DFT results

Compound & Symmetry & Functional & Density of electronic states g(E) within roughly 0.4 eV on either side of the Fermi level [states/eV per atom] & Energy of mixing ΔE$_{mix}$ (reference states: Ca$_2$YO$_3$ and Sr$_2$YO$_3$, both in space group P$\bar{3}$m1) [meV/atom] \\
\hline
SrCa$_3$Y$_2$O$_6$ & Cm, No. 8 & HISS & 0.163 & 12.43 \\